RPBE ΔSCF on r2SCAN+rVV10 geometries gives a surface Co atom (bonded to 9 Co, and to Cl of the adsorbate; 0.1 Å above the adsorbate-free surface's top heavy atom; one of 9 alike) beside reacted PCl3 (split into P (on Co) and 3 × Cl (on Co)) on bare Co(0001) (coverage 1.19 per nm²) (remark: its lab check passed, but had no case like this; its calibration, in a metal, may not carry over; other products may be lower; about the mean of a spin-split line) a binding energy of the Co 2p3/2 photoemission line (zero at the Fermi level, calibrated using one measured line) of 778.10 eV.